Simulation summary

r2SCAN+rVV10 on rescaled rev-vdW-DF2 geometries predicts that an interstitial H atom beneath the Ru(101̄0) surface (1.4 H atoms/nm², most stable site 2.15 to 4.3 Å deep) (remark: the same calculation in rev-vdW-DF2 missed its lab check on pure metals) has a dissociative absorption energy of gaseous H₂ per H atom (negative for exothermic uptake) of 0.33 eV and an energy with respect to surface-adsorbed H of 0.98 eV.

BEEF-vdW on rescaled rev-vdW-DF2 geometries gives an interstitial B atom beneath the Cu(111) surface (2.0 B atoms/nm², most stable site 2.15 to 4.3 Å deep) (remark: the same calculation in rev-vdW-DF2 missed its lab check on pure metals) an E_abs(B) vs. BH₃(g) − 3/2 H₂(g) (exothermic if < 0) of 0.78 eV and an energy with respect to surface-adsorbed B of -0.50 eV.